DFT results

At the GGA-PBE level, Cd3HgS2Se2 in P3m1 shows a cell volume per atom of 28.0 A^3/atom.
According to GGA-PBE, lead silicide (PbSi2) in I-4m2 has a cell volume per atom of 26.8 A^3/atom.